PBEsol predicts that Zn0.67Mg0.33O in the flat-layer P6_3/mmc-type hexagonal structure (planarity imposed), cation sites 4.17% occupied by In and 2.08% vacant for charge neutrality (zero stress, one Zn29Mg16In2O48 special quasirandom structure (SQS)) (remark: not checked against measurements) has a ΔE relative to wurtzite of 29.3 meV per formula unit.

HSE06 on r²SCAN+rVV10 geometries gives cubic zinc-blende Zn0.67Mg0.33O with Sc substituted on 8.33% of the cation sites and 4.17% of the cation sites left vacant for charge compensation (zero stress, one Zn26Mg16Sc4O48 special quasirandom structure (SQS)) (remark: not checked against measurements) a ΔE relative to wurtzite of 58.6 meV per formula unit.